First-principles data

1. Cl diffusion along the coincidence interface of Cu(111) with Al-terminated α-Al2O3(0001), domain-matched at 13:4 surface unit cells, 13.9° twist, Al2O3 carrying strains of -4.2% and -4.2%: DFT (r2SCAN) (remark: this method missed its lab check; an idealized interface; metastable, as the host can rebuild around the defect; the cell's two interfaces act on each other across the thin layer) Cl interstitial(cy) migration barrier along [-101] 0.85 eV, Cl interstitial(cy) migration barrier along [1-21] 0.85 eV